compound  system  functional  remark  result
solid Zn(ptac)2(CH4O)2 (CH4O has SMILES CO)  molecular solid crystallizing in P-1, primitive cell containing 1 formula unit  PBE0-D4//rev-vdW-DF2  the same calculation in rev-vdW-DF2 missed its lab check on differences between like compounds  electronic energy change on sublimation (no vibrational terms) 164.5 kJ/mol; latent heat of sublimation at 298 K, estimated by subtracting 2RT from the static energy 159.5 kJ/mol; static sublimation energy (D4 dispersion term only) 141.6 kJ/mol
the sublimation Nb2(C6H7P)4Cl8(s) → Nb2(C6H7P)4Cl8(g) (C6H7P has SMILES Pc1ccccc1)  molecular crystal, space group Pbca, 4 formula units per primitive cell  r²SCAN+rVV10//rev-vdW-DF2  the same calculation in rev-vdW-DF2 missed its lab check on differences between like compounds  electronic energy change on sublimation (no vibrational terms) 263.9 kJ/mol; latent heat of sublimation at 298 K, estimated by subtracting 2RT from the static energy 258.9 kJ/mol
sublimation 1/2 Ag2(thd)2(PEt3)2(s) → AgC17H34O2P(g)  molecular crystal in the P-1 structure, primitive cell of 2 formula units  r²SCAN-D4//rev-vdW-DF2  the same calculation in rev-vdW-DF2 missed its lab check on differences between like compounds  electronic energy change on sublimation (no vibrational terms) 139.5 kJ/mol; latent heat of sublimation at 298 K, estimated by subtracting 2RT from the static energy 134.5 kJ/mol
solid Ga(C8H19Sb)(tBu)3 (C8H19Sb has SMILES C[CH2][Sb]([CH2]C)[C](C)(C)C)  molecular crystal in the P21/c structure, primitive cell of 4 formula units  rev-vdW-DF2  this method missed its lab check on differences between like compounds; this functional's sublimation energies depend on the pseudopotentials  electronic energy change on sublimation (no vibrational terms) 127.2 kJ/mol; latent heat of sublimation at 298 K, estimated by subtracting 2RT from the static energy 122.2 kJ/mol; E(unrelaxed isolated molecule) − E(crystal per molecule) 132.5 kJ/mol; negative of the intramolecular strain energy in the crystal -5.3 kJ/mol
solid Ti(C11H13N3)(NMe2)2 (C11H13N3 has SMILES CN(Cc1ccc[n-]1)Cc1ccc[n-]1)  P212121 molecular crystal, primitive cell of 4 formula units  rev-vdW-DF2  this method missed its lab check on differences between like compounds; this functional's sublimation energies depend on the pseudopotentials  electronic energy change on sublimation (no vibrational terms) 121.4 kJ/mol; latent heat of sublimation at 298 K, estimated by subtracting 2RT from the static energy 116.5 kJ/mol; E(unrelaxed isolated molecule) − E(crystal per molecule) 125.5 kJ/mol; negative of the intramolecular strain energy in the crystal -4.1 kJ/mol
solid In(C7H9O2)3 (C7H9O2 has SMILES CC(=O)C1=C([O-])CCC1)  molecular crystal, space group P21/c, 4 formula units per primitive cell, hypothetical packing copied from the Al analogue  r²SCAN+rVV10//rev-vdW-DF2  the same calculation in rev-vdW-DF2 missed its lab check on differences between like compounds  electronic energy change on sublimation (no vibrational terms) 195.8 kJ/mol; latent heat of sublimation at 298 K, estimated by subtracting 2RT from the static energy 190.8 kJ/mol
sublimation Zn2(S2CNEt2)2(Et)2(s) → Zn2(S2CNEt2)2(Et)2(g)  molecular crystal in the P21/c structure, primitive cell of 2 formula units  PBE0-D4//rev-vdW-DF2  the same calculation in rev-vdW-DF2 missed its lab check on differences between like compounds  electronic energy change on sublimation (no vibrational terms) 150.0 kJ/mol; ΔH_subl at T = 298 K 147.2 kJ/mol; static sublimation energy (D4 dispersion term only) 153.3 kJ/mol
solid Sn(C6H12NS2)2(C4H9)2 (C6H12NS2 has SMILES CCCCN(C)C(=S)[S-], C4H9 has SMILES [CH2-]CCC)  molecular crystal, space group C2/c, 2 formula units per primitive cell  r²SCAN+rVV10//rev-vdW-DF2  the same calculation in rev-vdW-DF2 missed its lab check on differences between like compounds  electronic energy change on sublimation (no vibrational terms) 191.7 kJ/mol; ΔH_subl at T = 298 K 188.8 kJ/mol
solid C4H11ClGe (SMILES [CH3][Ge]([CH3])([CH3])[CH2]Cl)  molecular crystal, space group Pna21, 4 formula units per primitive cell, hypothetical packing copied from the Si analogue  r²SCAN+rVV10//rev-vdW-DF2  the same calculation in rev-vdW-DF2 missed its lab check on differences between like compounds  electronic energy change on sublimation (no vibrational terms) 60.1 kJ/mol; ΔH_subl at T = 298 K 55.0 kJ/mol
solid Mg(C8H21N2Si)2 (C8H21N2Si has SMILES CN(C)CCC[N-][Si](C)(C)C)  molecular crystal in the P-1 structure, primitive cell of 4 formula units  r²SCAN+rVV10//rev-vdW-DF2  the same calculation in rev-vdW-DF2 missed its lab check on differences between like compounds  electronic energy change on sublimation (no vibrational terms) 127.8 kJ/mol; latent heat of sublimation at 298 K, estimated by subtracting 2RT from the static energy 122.8 kJ/mol
solid-phase Ti(C₇H₁₃BN)Cl₃  P21 molecular crystal, primitive cell of 2 formula units  r²SCAN-D4//rev-vdW-DF2  the same calculation in rev-vdW-DF2 missed its lab check on differences between like compounds  electronic energy change on sublimation (no vibrational terms) 88.8 kJ/mol; ΔH_subl at T = 298 K 84.7 kJ/mol; static sublimation energy (D4 dispersion term only) 50.3 kJ/mol
sublimation 1/2 Ga2(C7H10NO)2(Me)4(s) → GaC9H16NO(g) (C7H10NO has SMILES [O-]N=C1CC2CCC1C2)  molecular crystal in the C2/c structure, primitive cell of 2 formula units  r²SCAN-D4//rev-vdW-DF2  the same calculation in rev-vdW-DF2 missed its lab check on differences between like compounds  electronic energy change on sublimation (no vibrational terms) 169.1 kJ/mol; latent heat of sublimation at 298 K, estimated by subtracting 2RT from the static energy 164.1 kJ/mol
solid Ir(nbd)(C5H5)  ordered model of a disordered molecular solid, space group C2/c, 8 formula units in the primitive cell, assumed isostructural with the cobalt analog  r²SCAN+rVV10//rev-vdW-DF2  the same calculation in rev-vdW-DF2 missed its lab check on differences between like compounds  electronic energy change on sublimation (no vibrational terms) 101.1 kJ/mol; latent heat of sublimation at 298 K, estimated by subtracting 2RT from the static energy 96.2 kJ/mol
solid Al(C₆H₁₅N)Br₃ (SMILES of C₆H₁₅N: CCN(CC)CC)  molecular crystal, space group Pna21, 4 formula units per primitive cell, an ordered model of a disordered crystal  r²SCAN-D4//rev-vdW-DF2  the same calculation in rev-vdW-DF2 missed its lab check on differences between like compounds  electronic energy change on sublimation (no vibrational terms) 102.1 kJ/mol; latent heat of sublimation at 298 K, estimated by subtracting 2RT from the static energy 97.1 kJ/mol; static sublimation energy (D4 dispersion term only) 51.1 kJ/mol
solid Mo(C4H6F3O)4O (C4H6F3O has SMILES CC(C)([O-])C(F)(F)F)  molecular crystal, space group P-1, hypothetical packing copied from the W analogue  rev-vdW-DF2  this method missed its lab check on differences between like compounds; this functional's sublimation energies depend on the pseudopotentials  electronic energy change on sublimation (no vibrational terms) 125.2 kJ/mol; ΔH_subl at T = 298 K 120.9 kJ/mol; E(unrelaxed isolated molecule) − E(crystal per molecule) 130.9 kJ/mol; negative of the intramolecular strain energy in the crystal -5.7 kJ/mol
sublimation of crystalline Re₂(CO)₁₀ as intact molecules  molecular crystal in the C2/c structure, primitive cell of 2 formula units  r²SCAN+rVV10//rev-vdW-DF2  the same calculation in rev-vdW-DF2 missed its lab check on differences between like compounds  electronic energy change on sublimation (no vibrational terms) 107.0 kJ/mol; ΔH_subl at T = 298 K 102.3 kJ/mol
solid C12H32N4Si (SMILES CC(C)N[Si](NC(C)C)(NC(C)C)NC(C)C)  molecular crystal, space group C2, 1 formula unit per primitive cell  rev-vdW-DF2  this method missed its lab check on differences between like compounds; this functional's sublimation energies depend on the pseudopotentials  electronic energy change on sublimation (no vibrational terms) 133.7 kJ/mol; ΔH_subl at T = 298 K 127.9 kJ/mol; E(unrelaxed isolated molecule) − E(crystal per molecule) 135.8 kJ/mol; negative of the intramolecular strain energy in the crystal -2.1 kJ/mol
Rh(acac)3 in the solid state  hypothetical molecular crystal isostructural with its chromium counterpart, space group P21/c, 4 formula units per primitive cell  rev-vdW-DF2  this method missed its lab check on differences between like compounds; this functional's sublimation energies depend on the pseudopotentials  electronic energy change on sublimation (no vibrational terms) 147.3 kJ/mol; ΔH_subl at T = 298 K 140.5 kJ/mol; E(unrelaxed isolated molecule) − E(crystal per molecule) 154.6 kJ/mol; negative of the intramolecular strain energy in the crystal -7.3 kJ/mol
the sublimation Al3(C4H9O)3Cl6(s) → Al3(C4H9O)3Cl6(g) (C4H9O has SMILES CCCC[O-])  molecular crystal, space group P-1, 4 formula units per primitive cell, an ordered model of a disordered crystal  r²SCAN+rVV10//rev-vdW-DF2  the same calculation in rev-vdW-DF2 missed its lab check on differences between like compounds  electronic energy change on sublimation (no vibrational terms) 155.6 kJ/mol; latent heat of sublimation at 298 K, estimated by subtracting 2RT from the static energy 150.7 kJ/mol
solid Zn(tBu)2  crystal of discrete molecules packed in Pnma, primitive cell of 4 f.u.  rev-vdW-DF2  this method missed its lab check on differences between like compounds; this functional's sublimation energies depend on the pseudopotentials  electronic energy change on sublimation (no vibrational terms) 75.2 kJ/mol; ΔH_subl at T = 298 K 70.9 kJ/mol; E(unrelaxed isolated molecule) − E(crystal per molecule) 75.8 kJ/mol; negative of the intramolecular strain energy in the crystal -0.6 kJ/mol
sublimation Al2(C7H10F6NO2)2(Me)4(s) → Al2(C7H10F6NO2)2(Me)4(g) (C7H10F6NO2 has SMILES COCCNCC([O-])(C(F)(F)F)C(F)(F)F)  hypothetical molecular crystal isostructural with its indium counterpart, space group P21/c, 2 formula units per primitive cell  r²SCAN-D4//rev-vdW-DF2  the same calculation in rev-vdW-DF2 missed its lab check on differences between like compounds  electronic energy change on sublimation (no vibrational terms) 137.9 kJ/mol; ΔH_subl at T = 298 K 133.2 kJ/mol; static sublimation energy (D4 dispersion term only) 86.3 kJ/mol
sublimation of crystalline Cu(OAc) as intact molecules  1D chain structure, P21/m, 4 f.u. per primitive cell  PBE0-D4//rev-vdW-DF2  the same calculation in rev-vdW-DF2 missed its lab check on differences between like compounds; a free molecule has an imaginary mode  electronic energy change on sublimation (no vibrational terms) 260.3 kJ/mol; ΔH_subl at T = 298 K 252.8 kJ/mol; static sublimation energy (D4 dispersion term only) 65.0 kJ/mol
solid-phase Sn(NO₃)₄  molecular crystal in the P21/c structure, primitive cell of 4 formula units  r²SCAN-D4//rev-vdW-DF2  the same calculation in rev-vdW-DF2 missed its lab check on differences between like compounds  electronic energy change on sublimation (no vibrational terms) 84.3 kJ/mol; ΔH_subl at T = 298 K 79.0 kJ/mol; static sublimation energy (D4 dispersion term only) 46.8 kJ/mol
solid Zr(C13H21)(Me)3 (C13H21 has SMILES CC(C)(C)c1cc[c-](C(C)(C)C)c1)  hypothetical molecular crystal isostructural with its hafnium counterpart, space group P21/c, 4 formula units per primitive cell  rev-vdW-DF2  this method missed its lab check on differences between like compounds; this functional's sublimation energies depend on the pseudopotentials  electronic energy change on sublimation (no vibrational terms) 101.6 kJ/mol; latent heat of sublimation at 298 K, estimated by subtracting 2RT from the static energy 96.7 kJ/mol; E(unrelaxed isolated molecule) − E(crystal per molecule) 107.3 kJ/mol; negative of the intramolecular strain energy in the crystal -5.7 kJ/mol
solid C3H6F5NOSi (SMILES C[N+]1(C)O[Si-]1(F)(F)C(F)(F)F)  crystal of discrete molecules packed in Pnma, primitive cell of 4 f.u.  PBE0-D4//rev-vdW-DF2  the same calculation in rev-vdW-DF2 missed its lab check on differences between like compounds; the molecule's bonding changes as it leaves the crystal  electronic energy change on sublimation (no vibrational terms) 65.6 kJ/mol; ΔH_subl at T = 298 K 60.5 kJ/mol; static sublimation energy (D4 dispersion term only) 48.3 kJ/mol
solid Sn(C7H15N2O)2 (C7H15N2O has SMILES CN(C)C([O-])=NC(C)(C)C)  molecular crystal in the P-1 structure, primitive cell of 2 formula units  rev-vdW-DF2  this method missed its lab check on differences between like compounds; this functional's sublimation energies depend on the pseudopotentials  electronic energy change on sublimation (no vibrational terms) 125.7 kJ/mol; ΔH_subl at T = 298 K 120.6 kJ/mol; E(unrelaxed isolated molecule) − E(crystal per molecule) 135.8 kJ/mol; negative of the intramolecular strain energy in the crystal -10.1 kJ/mol
solid Ga(C3H9As)I3 (C3H9As has SMILES C[As](C)C)  molecular crystal, space group P-1  PBE0-D4//rev-vdW-DF2  the same calculation in rev-vdW-DF2 missed its lab check on differences between like compounds  electronic energy change on sublimation (no vibrational terms) 125.2 kJ/mol; ΔH_subl at T = 298 K 120.8 kJ/mol; static sublimation energy (D4 dispersion term only) 114.3 kJ/mol
solid Co(iPr-amd)2  molecular solid, space group C2/c, 2 f.u. per primitive cell, ordered approximation to the disordered crystal  PBE0-D4//rev-vdW-DF2  the same calculation in rev-vdW-DF2 missed its lab check on differences between like compounds  electronic energy change on sublimation (no vibrational terms) 99.3 kJ/mol; ΔH_subl at T = 298 K 95.3 kJ/mol; static sublimation energy (D4 dispersion term only) 125.4 kJ/mol
solid Hf(C6H6NO)2(NMe2)2 (C6H6NO has SMILES Cc1cccc([O-])n1)  hypothetical molecular crystal isostructural with its titanium counterpart, space group P-1, 2 formula units per primitive cell  rev-vdW-DF2  this method missed its lab check on differences between like compounds; this functional's sublimation energies depend on the pseudopotentials  electronic energy change on sublimation (no vibrational terms) 132.4 kJ/mol; latent heat of sublimation at 298 K, estimated by subtracting 2RT from the static energy 127.4 kJ/mol; E(unrelaxed isolated molecule) − E(crystal per molecule) 138.9 kJ/mol; negative of the intramolecular strain energy in the crystal -6.5 kJ/mol
solid Zn(bipy)(acac)2  molecular crystal, space group P212121, 4 formula units per primitive cell  rev-vdW-DF2  this method missed its lab check on differences between like compounds; this functional's sublimation energies depend on the pseudopotentials  electronic energy change on sublimation (no vibrational terms) 183.0 kJ/mol; latent heat of sublimation at 298 K, estimated by subtracting 2RT from the static energy 178.0 kJ/mol; E(unrelaxed isolated molecule) − E(crystal per molecule) 197.7 kJ/mol; negative of the intramolecular strain energy in the crystal -14.7 kJ/mol
solid Al(C7H9N)Cl3 (C7H9N has SMILES Cc1cncc(C)c1)  hypothetical molecular crystal isostructural with its gallium counterpart, space group P-1, 2 formula units per primitive cell  r²SCAN-D4//rev-vdW-DF2  the same calculation in rev-vdW-DF2 missed its lab check on differences between like compounds  electronic energy change on sublimation (no vibrational terms) 115.6 kJ/mol; ΔH_subl at T = 298 K 109.0 kJ/mol; static sublimation energy (D4 dispersion term only) 53.0 kJ/mol
the sublimation Ir4F20(s) → Ir4F20(g)  molecular crystal, space group P21/c, 2 formula units per primitive cell, hypothetical packing copied from the Rh analogue  r²SCAN-D4//rev-vdW-DF2  the same calculation in rev-vdW-DF2 missed its lab check on differences between like compounds  electronic energy change on sublimation (no vibrational terms) 129.1 kJ/mol; ΔH_subl at T = 298 K 124.2 kJ/mol; static sublimation energy (D4 dispersion term only) 68.5 kJ/mol